Computed values

Q: What does r2SCAN + Boltzmann transport give for the magnesium nickel germanide MgNiGe (Pnma) (remark: this method missed its lab check)?
A: The electron mean free path at 295 K, as ρλ over the phonon-limited resistivity (along a) is 6.87 nm, the electron mean free path at 295 K, as ρλ over the phonon-limited resistivity (along b) is 7.84 nm, the electron mean free path at 295 K, as ρλ over the phonon-limited resistivity (along c) is 8.86 nm, the current-weighted electron mean free path at 295 K (along a) is 8.33 nm, the current-weighted electron mean free path at 295 K (along b) is 9.30 nm and the current-weighted electron mean free path at 295 K (along c) is 11.0 nm.

Q: What does PBEsol on HSE06 geometries give for fluorine substituting for oxygen adjacent to fluorine at an interstitial site in indium gallium zinc oxide InGaZnO<sub>4</sub> (P2/m) (Ga and Zn ordered in rows, charge +2, spin 1, on the O site with 2 Ga and 2 Zn at a mean 1.99 Å, about C1 symmetry, nucleus: In with 6 O at 2.15 to 2.24 Å, 3.08 Å from the atom with the most spin) (remark: the defect's images may have set the spin's place)?
A: The quadrupole coupling eQVzz/h of ¹¹⁵In is 182 MHz and the net spin on the atom (in its Voronoi cell) is -0.001 electrons.

Task: estimate the RPA@PBEsol//r2SCAN+rVV10 result for the reaction HCl(g) → HCl(surface, split or whole) on β-Si<sub>3</sub>N<sub>4</sub>(10-10) with 6.8 HCl/nm² adsorbed on the bare surface (simulation cell with a 1.32 nm² cross-section parallel to the surface) (remark: not checked against measurements; a rebuilt layer, which a real surface needn't reach).
Answer: mean reaction energy (from zero up to this coverage) -2.62 eV

Task: estimate the HSE06 (partly with r2SCAN force constants) + T-matrix and Boltzmann transport result for Zr on B's site in zinc-blende BP (F-43m) (charge +1, Zr relaxed off the site, no free-carrier scattering, 1e20 defects/cm³) (remark: the same calculation in r2SCAN missed its lab check on dopants that give free carriers; from a small supercell, whose images affect the defect strongly).
Answer: lattice thermal conductivity at 200 K 198 W/(m K), lattice thermal conductivity at 400 K 103 W/(m K) and lattice thermal conductivity at 600 K 77.4 W/(m K)

Q: What does rev-vdW-DF2//r2SCAN+rVV10 give for an inhibitor layer of butanoic acid (bound by nPrCOOH → C4H7O* + O* + ½ H2) on clean Mo(110) surface (cell footprint 1.54 nm²) (remark: r2SCAN+rVV10 missed its lab check on layers' densities and losses; the first product reacted further)?
A: The reaction energy per added molecule (from 0 to 0.7 per nm²) is -3.81 eV, the reaction energy per added molecule (from 0.7 to 1.3 per nm²) is -3.77 eV, the reaction energy per added molecule (from 1.3 to 2 per nm²) is -3.71 eV, the reaction energy per added molecule (from 2 to 2.6 per nm²) is -3.34 eV, the reaction energy per added molecule (from 2.6 to 3.3 per nm²) is -2.75 eV and the reaction energy per added molecule (from 3.3 to 3.9 per nm²) is -2.58 eV.

Q: What does HSE06 + Boltzmann transport with a constant mean free path give for intermetallic ScPtZn (Cmcm) (r2SCAN-optimized geometry with lattice parameters a < c < b) (remark: not checked against measurements)?
A: The transverse orbital magnetoresistance Δρ/ρ (averaged over three axes, with field times mean free path at 100 T nm) is 1.2 %, the transverse orbital magnetoresistance Δρ/ρ (averaged over three axes, with field times mean free path at 1000 T nm) is 33 %, the longitudinal orbital magnetoresistance Δρ/ρ (averaged over three axes, with field times mean free path at 100 T nm) is 0.69 % and the longitudinal orbital magnetoresistance Δρ/ρ (averaged over three axes, with field times mean free path at 1000 T nm) is 18 %.

Task: estimate the r2SCAN+rVV10 result for the reaction O-H* + MoCl5 → O-MoCl4* + HCl at a full inhibitor layer of bis(dimethylamino)dimethylsilane (bound by SiMe2(NMe2)2 + H* → SiC4H12N* + C2H7N; 1.8 per nm²), less one molecule per cell, on a-Al<sub>2</sub>O<sub>3</sub> (7.2 OH/nm²) (cell footprint 1.11 nm²) (remark: not checked against measurements; one patch of a glass that a learned potential made; the slab has a lower form).
Answer: transition-state energy (relative to the separated reactants) -1.22 eV, activation barrier (from the adsorbed state) 0.48 eV, shift of the transition-state energy by the inhibitor (inhibited less uninhibited surface, each at its best site) 0.10 eV, reaction energy (from the separated reactants to the adsorbed products) -2.02 eV and reaction energy (from the separated reactants to the separated products) -1.60 eV

Q: What does CCSD(T)//ωB97X-D3(BJ) give for the gas-phase dissociative electron attachment e⁻ + MoF3(NH2) → MoF2(NH2)⁻ + F (remark: not checked against measurements; a ground state's spin is unsure)?
A: The thermochemical threshold energy at 0 K is 3.69 eV.

Q: What does r²SCAN give for an O atom (bonded to 2 In and 1 Ga; 3.00 Å from the defect) at an O vacancy (charge 0; the missing O was bonded to 3 In and 1 Ga; nearest metals In at 1.8 Å, Ga at 1.9 Å, In at 2.6 Å, In at 3.4 Å and In at 3.6 Å) in amorphous In-Ga-Zn oxide (In:Ga:Zn = 2:1:1) (remark: such values missed their lab check; a learned potential made the glass)?
A: The quadrupole coupling C_Q of ¹⁷O is 4.38 MHz and the field-gradient asymmetry η is 0.38.

Q: What does RPBE give for diffusion of the Ni self-interstitial along the (110) twin boundary in MnP-type NiSi (remark: not checked against measurements)?
A: The migration barrier (along [001]) is 1.11 eV.

Task: estimate the RPBE on rescaled rev-vdW-DF2 geometries result for substitutional I on one Si site 4.4 Å below the Si-terminated (112) surface of tetragonal WSi<sub>2</sub> (remark: the same calculation in rev-vdW-DF2 missed its lab check on pure metals).
Answer: substitution energy (I taken from gaseous HI minus ½ H2, Si returned to solid Si) 4.83 eV

Q: What does GGA-PBEsol give for Pd on Co's site in Co (Fm-3m)?
A: The local moment on the solute is 0.3 μB and the change in the total moment from the defect is -1.4 μB.

Task: estimate the RPBE//rev-vdW-DF2 result for the surface reaction TiBr<sub>4</sub>* + H* ⟶ TiBr<sub>3</sub>* + HBr* on the N/Ti-terminated TiN(100) slab (remark: freeing the products takes more than this barrier; only an estimate, as no saddle converged; a reactant or product has no intact minimum).
Answer: activation barrier from the separately adsorbed reactants 1.84 eV

Task: estimate the PBE0-D3(BJ)//ωB97X-D3(BJ) result for the gas-phase dissociation SiCl(OMe) → SiCl + OCH3 (remark: not checked against measurements).
Answer: bond dissociation energy at 0 K 4.56 eV

Task: estimate the r2SCAN+SOC + Boltzmann transport with a constant mean free path result for intermetallic CaPdIn<sub>2</sub> (Cmcm) (r2SCAN-optimized geometry with lattice parameters a < c < b) (remark: the same calculation in r2SCAN missed its lab check).
Answer: apparent carrier density from the size of the mean Hall coefficient at 295 K 9.65 ×10²² cm⁻³ and Hall mobility at 295 K per nm of mean free path 0.402 cm²/(V s)

Q: What does TASK give for Al substituting for Ga near the a-HfO<sub>2</sub>/a-InGaZnO<sub>4</sub> interface (1.0 Å deep in a-InGaZnO<sub>4</sub>, measured from interface 1) (remark: one site in one model; shallow levels aren't counted)?
A: The stable charge across the gap of amorphous InGaZnO4 is 0.00 e.